Simulation summary

Within r2SCAN+rVV10, Zn2SiS4 [Pmn2_1] is found to have an energy above competing phases of 9 meV/atom. Li7H3O2 [I4/mmm] was studied in r2SCAN meta-GGA, where its volume equals 9.8 Å³/atom. Within DFT (PBE), CsInSe2 [C2/c] is found to have a magnetic moment of 0.00 μB/atom. Within r2SCAN meta-GGA, Cr2TaWO8 [Imm2] is found to have a formation energy of -2.55 eV/atom.